[LDA] VNi5As in P4/mmm, no. 123: cell volume per atom = 11.5 Å3/atom
[HSE06] YbBiO4 in I41/amd, no. 141 (remark: 4f levels left out): calculated Eg = 2.52 eV
[r²SCAN+rVV10] Ni2Cu2Zn in R-3m, no. 166: formation enthalpy = 0.01 eV/atom
[r²SCAN+rVV10] TiNBr in R-3m, no. 166: calculated minimum direct energy gap = 1.451 eV